α-cristobalite SiO2(101) with 4.9 single silanols per nm², Si atom (in C4H12NOSi; bonded to O, N and C, and to O of the surface) of the adsorbed product of the step O-SiMe2(NMe2)* + N2O → O-SiMe(NMe2)(OMe)* + N2 (earlier: SiMe2(NMe2)2 binds at O-H and loses NMe2 as HNMe2), coverage 0.61 per nm² by r2SCAN+rVV10 (remark: the product may have lower forms) => d(Si–O) 1.65 angstrom, d(Si–N) 1.73 angstrom, d(Si–C) 1.85 angstrom, interatomic distance of the Si-O bond (adsorbate to substrate) 1.63 angstrom, vertical offset Δz from the highest non-H atom of the pre-adsorption surface 1.5 angstrom
the gas-phase reaction TiH4 → TiH3 + H by ωB97M-V//PBE0-D3(BJ) (remark: not checked against measurements) => DH_298 (bond dissociation enthalpy) 224.4 kJ mol⁻¹, Gibbs free energy of reaction at 298 K and 1 bar 187 kJ mol⁻¹, Gibbs free energy of reaction at 500 K and 1 bar 162 kJ mol⁻¹, Gibbs free energy of reaction at 700 K and 1 bar 136 kJ mol⁻¹
amorphous InGaZnO_x (In/Ga/Zn molar ratio 3/1/2), O atom (bonded to 2 Ga and 1 Zn; to 1 In and 2 Ga without the defect; 2.98 Å from the defect) at an O vacancy holding one H (charge -1; as H on metal; the missing O was bonded to 1 In, 1 Ga and 2 Zn; nearest metals Zn at 1.9 Å, Ga at 1.9 Å, Zn at 2.4 Å, In at 3.2 Å and Ga at 3.4 Å) by HSE06 on r2SCAN geometries (remark: such values missed their lab check; a learned potential made the glass; it may ionize in a larger cell; metals trap two of the electrons, and in HSE06 such forms are almost never as stable as charge +1) => oxygen-17 quadrupolar coupling C_Q 5.41 MHz
4H-SiC [P63mc], O on C's site next to P on Si's site, 4H polytype, charge +2, spin 1/2, on the hexagonal site of C and the quasi-cubic site of Si, about Cs symmetry, nucleus: O with 3 Si at 1.84 Å, part of the defect, 2.62 Å from the atom with the most spin by HSE => a_iso(¹⁷O) -92.9 MHz, oxygen-17 anisotropic hyperfine constant b, defined by A∥ = a + 2b -9.86 MHz, ¹⁷O quadrupole coupling constant 6.22 MHz, EFG asymmetry parameter η 0.06, ∫(ρ↑ − ρ↓) dV over the atom's Voronoi cell 0.086 electrons, s-projected spin magnetization within the atom's PAW sphere 0.010 electrons
aqueous cleavage of the Si-O bond of SiF-O at a corner of the cage Si4O6, whose other corners bear H (a cluster model of SiO2) by H3PO4, 1 M etchant, 3 more waters treated explicitly, associative channel by ωB97M-V/SMD//B3LYP-D4 (remark: this method missed its lab check) => overall free-energy barrier ΔG‡ (25 °C, largest climb from the reactants or any earlier minimum) 36.3 kJ mol⁻¹, common logarithm of the transition-state theory (TST) rate per bond per second in 1 molar etchant at 25 °C 6.4, log k2 (Eyring, per bond, k2 in M⁻¹ s⁻¹, 25 °C, infinite dilution) 6.4
fluorinated bixbyite In2O3(111), with 3.4 F per nm², ligand transfer F* + Sn(acac)2 → acac* + SnF(acac), which hands acac to a top In atom (originally bonded to 3 O and 3 F), 1.78 nm² cell by RPBE//r2SCAN+rVV10 (remark: not checked against measurements) => E_ads of the reactant prior to reaction (more negative = stronger binding) 0.69 eV, energy of the adsorbed products relative to the separated reactants, before desorption 0.91 eV, E_rxn for the most stable form of the surface found, isolated reactants to isolated products 0.17 eV
adsorbate-free Al(111), surface Al atom (bonded to 6 Al, and to Cl of the adsorbate; 0.3 Å above the adsorbate-free surface's top heavy atom) beside the adsorbed product of the step HfCl4 → HfCl3* + Cl*, adsorbate coverage of 0.91 per nm² by RPBE ΔSCF on r2SCAN+rVV10 geometries (remark: its lab check passed, but had no case like this; the product may have lower forms) => Al 2p3/2 binding energy (referenced to the Fermi level, calibrated to one measured line) 73.04 eV, EB(Al 2p3/2) − EB(substrate Al 2p3/2) 0.40 eV
bond cleavage in isolated SnH(NH2)3⁻ giving SnH(NH2)2⁻ + NH2 by ωB97M-V//ωB97X-D3(BJ) (remark: not checked against measurements; the ion is at best metastable) => energy change on dissociation at 0 K 1.18 eV